We ran PBEsol on NbMoAl6 intermetallic (P-6m2, #187) (at 2.5 gigapascals) and found that its lattice constant a is 5.519 Å, its lattice constant c is 4.558 Å, its density is 4.844 g/cm³, its mean distance to the nearest neighbour is 2.746 Å and its mean distance from the Al site to its 12 nearest neighbours is 2.769 Å.
We ran PBE on CeB5C (P4mm) and found that its density is 5.130 g/cm³, its mean distance to the nearest neighbour is 1.785 Å, its lattice constant a is 4.129 Å, its lattice constant c is 3.915 Å and its mean distance from the Ce site to its 24 nearest neighbours is 2.981 Å.